HSE06 hybrid DFT run on Nb4W [No. 2] finished: N(E) within ~0.4 eV of E_F = 0.958 states/eV per atom
HSE06 hybrid DFT run on La2RhPtGa6 [Amm2] finished: N(E) within ~0.4 eV of E_F = 0.429 states/eV per atom
r2SCAN+D3(BJ)+SOC run on TaPt2S3Se3 [No. 8] finished: N(E) within ~0.4 eV of E_F = 0.416 states/eV per atom
DFT (PBEsol) run on LaAg2In2 [No. 69] finished: N(E) within ~0.4 eV of E_F = 0.625 states/eV per atom, maximum zone-centre phonon frequency ω_max of the modelled cell = 194.4 cm^-1
r2SCAN meta-GGA run on Pb4S3Se3Te2 [No. 156] finished: N(E) within ~0.4 eV of E_F = 0.470 states/eV per atom
r2SCAN meta-GGA run on YRu2Si2 [No. 69] finished: N(E) within ~0.4 eV of E_F = 0.449 states/eV per atom, maximum zone-centre phonon frequency ω_max of the modelled cell = 402.1 cm^-1
r2SCAN+SOC run on Mg3Pb4S7 [No. 166], +0.75% [0001] uniaxial strain finished: N(E) within ~0.4 eV of E_F = 0.046 states/eV per atom
WC run on Sc3Ru2Ga [P4/mmm] finished: N(E) within ~0.4 eV of E_F = 0.498 states/eV per atom
MS-B86bl run on YTi3B8 [No. 191] finished: N(E) within ~0.4 eV of E_F = 0.178 states/eV per atom
TM run on La2ScInN [No. 123] finished: N(E) within ~0.4 eV of E_F = 0.762 states/eV per atom
MS2 run on InTaSe4 [No. 13], +1% [100] uniaxial strain finished: N(E) within ~0.4 eV of E_F = 0.147 states/eV per atom
WC run on Ruddlesden-Popper Sr3Fe2O6, [001]–[110] shear strain: +1.5% (remark: not the ground state) finished: N(E) within ~0.4 eV of E_F = 0.372 states/eV per atom, spin polarization near E_F = -70.05 %, maximum spin magnetic moment on a single atom = 3.538 μ_B
MS1 run on Sc4Bi2AsTe [No. 65] finished: N(E) within ~0.4 eV of E_F = 0.365 states/eV per atom, enthalpy of mixing ΔH_mix from the Cmmm end members Sc4Bi3Te and Sc4As3Te = 14.30 meV per atom
DFT-LDA run on Ti3NbCo4Ni2Al2 [No. 8] finished: N(E) within ~0.4 eV of E_F = 0.881 states/eV per atom
HSE06 hybrid DFT run on HfTi5N6 [No. 187] finished: N(E) within ~0.4 eV of E_F = 0.252 states/eV per atom
DFT (PBEsol) run on Pt2Au [No. 69] finished: N(E) within ~0.4 eV of E_F = 1.117 states/eV per atom, maximum zone-centre phonon frequency ω_max of the modelled cell = 183.8 cm^-1
HSEsol run on Ti6AlGaC2 [No. 225] finished: N(E) within ~0.4 eV of E_F = 0.448 states/eV per atom
DFT (PBEsol) run on WV2 [No. 141] finished: N(E) within ~0.4 eV of E_F = 0.662 states/eV per atom
vdW-DF3-opt2 run on WZnAl2 [No. 69] finished: N(E) within ~0.4 eV of E_F = 0.106 states/eV per atom
r2SCAN meta-GGA run on Cu4Ni2Sn3Sb3 [R32], +1% biaxial strain in the (11-20) plane finished: N(E) within ~0.4 eV of E_F = 0.390 states/eV per atom, E_strain = 1.731 meV per atom, mean in-plane stress σ_∥ (positive = tensile) = 1.442 GPa
LAK run on Ru4Ni3PdP4 [No. 215] (remark: doubtful) finished: N(E) within ~0.4 eV of E_F = 0.503 states/eV per atom
OFR2 run on LaLu2Ga2 [No. 69] finished: N(E) within ~0.4 eV of E_F = 0.787 states/eV per atom
r2SCAN+rVV10 run on cubic ReO3 finished: N(E) within ~0.4 eV of E_F = 0.217 states/eV per atom
DFT (PBEsol) run on In3B4P4As3 [R3m] finished: N(E) within ~0.4 eV of E_F = 0.312 states/eV per atom